| crystal | space group | case | method | calculated occupied-unoccupied gap [eV] | total spin moment m_s of the cell [μ_B] | maximum atom-resolved spin moment [μ_B] |
|---|---|---|---|---|---|---|
| strontium aluminum vanadium oxide SrAlVO5 | C2/c | Vac_{V}×, 32-site supercell | DD-RSH-CAM | 2.366 | 1 | 0.493 |